Computed values

interstitial H in amorphous In-Ge oxide (In:Ge = 5:1) / DD-PBE0 (remark: a learned potential made the glass; the activation energy is too high, to judge by measurements on In-Ga-Zn oxides) / standard deviation over samples of the long-range migration barrier from the deepest site (charge +1) 0.17 eV